compound; space group; case; method; remark; result
Pd6CuIn5; C2/m; neutral Pd vacancy (next to 2 Cu, 6 In and 6 Pd), 24-atom cell; DFT-r2SCAN; -; "mean outward displacement of first-shell atoms from the defect site -0.043 Å; largest host-atom relaxation distance 0.298 Å"
rhombohedral YLuSc2O6; R3; neutral vacant yttrium site (Va_Y), 40 atoms per supercell, pure elements as reference; PET-OMat-S (machine-learned potential); -; E_f 12.69 eV
orthorhombic MoAs2; Cmc21; (010)-oriented surface, d_slab = 11.7 Å; MS1; -; work function φ 4.75 eV
tetragonal CsLiCl2; P4/nmm; tellurium dopant on a chlorine site (Te_Cl) (6-fold site), substitution level 1/16; optB88-vdW; doubtful: it includes the strain energy of another functional's geometry; substitution energy 4.00 eV
layered hexagonal MgMoN2; -; chromium dopant on a magnesium site (Cr_Mg), substitution level 1/8; DFT-PBEsol; -; substitution energy 2.56 eV
NiAu; -; (001) film, about 14 Å thick, with Ag for the outermost Au; DFT-PBEsol; -; magnetic moment 0.22 μ_B/atom
Cu3Ge; P63/mmc; (10-10) surface, 13.6 Å film; HSE12s; -; mean density of states in a window of roughly ±0.2 eV centred on E_F 0.254 states/eV per atom
monoclinic TaMo3Ge4Si4; Pm; -; LAK; -; mean density of states in a window of roughly ±0.4 eV centred on E_F 0.195 states/eV per atom
ErPtSb; F-43m; -; DFT-PBEsol; -; magnetic moment 0.92 μ_B/atom
hexagonal TiNiSi; P-62m; germanium dopant on a silicon site (Ge_Si) (next to 3 Ni and 6 Ti), substitution level 1/9; DFT (LDA); -; mean density of states in a window of roughly ±0.4 eV centred on E_F 0.694 states/eV per atom
CdI2-type SiS2; -; vanadium dopant on a silicon site, substitution level 1/9; PBEsol+SOC; -; theoretical HOMO-LUMO gap 0.000 eV
triclinic In3GaPAs3; P1; germanium dopant on an arsenic site (Ge_As) (next to 4 In), substitution level 1/12; DFT-r2SCAN; -; "lattice parameter a 4.187 Å; cell length b 7.308 Å; c 7.284 Å; doped-site bond distance d_avg, averaged over the 4 nearest neighbours 2.576 Å; change in cell volume per atom 0.064 %"